HSE06 ΔSCF predicts that a Zr atom (bonded to 7 O at 1.99 to 2.71 Å; 6.9 Å from the defect's centre; 1.3 Å into the orthorhombic Hf0.5Zr0.5O2 from the interface) at interstitial H (charge +1; 1.0 Å into the amorphous SiO2 from the interface) in a stack of o-Hf<sub>0.5</sub>Zr<sub>0.5</sub>O<sub>2</sub>(100)/a-SiO<sub>2</sub> heterostructure (remark: atoms' shifts narrowly missed their lab check; one small model of the interface; the alloy is an ordered stand-in) has a core-level Zr 3d binding-energy shift (relative to the mean line inside the orthorhombic Hf0.5Zr0.5O2 without the defect) of 0.33 eV.
PBEsol on HSE06 geometries predicts that the point defect Ir<sub>i</sub> in β-Si<sub>3</sub>N<sub>4</sub> (S = 1/2 center with charge -2 and symmetry close to C_3h) (remark: this charge is never the stable one) has a net spin on all the Ir atoms of 0.35 electrons, a net spin on all the N atoms of 0.50 electrons and a net spin on all the Si atoms of 0.14 electrons.